Crystal, System, Functional, Remark, Result
Si(001)-(2×1):Cl, "reaction GeH4(g) + Cl* → GeH3* + HCl(g) (exchange with a surface group; the two bonds swap partners) at a surface Si atom, 2.36 nm² cell", RPBE//r2SCAN+rVV10, not checked against measurements, "adsorption energy before reaction (negative if bound) 0.07 eV; net reaction energy including product desorption, from separated reactants to separated products 0.57 eV; reaction energy excluding product desorption (separated reactants to adsorbed products) 1.50 eV"
clean (001) surface of germanium with 2×1 periodicity, "reaction PH3(g) → PH2* + H* (dissociative adsorption) at the two atoms of one dimer (bare Ge and bare Ge), 2.56 nm² cell", RPBE//r2SCAN+rVV10, not checked against measurements, adsorption energy before reaction (negative if bound) -0.40 eV; reaction energy relative to the separated reactants -0.84 eV
"clean, fully strained Si₀.₅Ge₀.₅(001)-2×1, lattice-matched in plane to Si (strain −2.0%)", "reaction SiH2Cl2(g) → SiHCl2* + H* (dissociative adsorption; SiHCl2 goes to the Si atom and H to the Ge atom) at the two atoms of one dimer (bare Si and bare Ge), 2.36 nm² cell", HSE06-D3(BJ)//r2SCAN+rVV10, not checked against measurements; one random arrangement of the alloy, adsorption energy before reaction (negative if bound) -0.63 eV; reaction energy relative to the separated reactants -2.17 eV
F/α-cristobalite SiO₂(101) at a coverage of 4.9 nm⁻², "etch step (*O)2SiF2 + HCl(g) → (*O)SiClF2 + *OH (HCl breaking the Si-O back bond; once the site has reacted with 1 HF), 1.63 nm² cell", HSE06-D3(BJ)//r2SCAN+rVV10 with a ωB97M-V cluster correction, not checked against measurements, reactant adsorption energy (negative if bound) -0.19 eV; reaction energy from separated reactants to product 0.40 eV
otherwise bare GaN(112̄0), "reaction NH3(g) + H* → NH2* + H2(g) (exchange with a surface group; the molecule's H atom bonds to the surface group's H atom, and the rest of the molecule stays on the surface) at a surface Ga atom, 1.14 nm² cell", rev-vdW-DF2//r2SCAN+rVV10, not checked against measurements, "adsorption energy before reaction (negative if bound) -1.76 eV; net reaction energy including product desorption, from separated reactants to separated products -0.13 eV; reaction energy excluding product desorption (separated reactants to adsorbed products) -0.15 eV; ΔE_des of the gaseous product 0.01 eV"